Computed values

[rev-vdW-DF2] HCOO* on dmbd-precovered Ru(0001) (1.3 dmbd/nm²), 1.59 nm² cell, dmbd: 2,3-dimethylbutadiene: net Bader charge on the adsorbate = -0.64 e, work function change on adsorption = -0.08 eV, highest harmonic wavenumber of the adsorbate = 2925 cm-1
[rev-vdW-DF2] Rh(cod)Cp adsorbed on Rh(211) precovered with 7.9 O per nm², 1.78 nm² cell, cod: 1,5-cyclooctadiene: net Bader charge on the adsorbate = 0.20 e, work function change on adsorption = -0.93 eV, highest harmonic wavenumber of the adsorbate = 3074 cm-1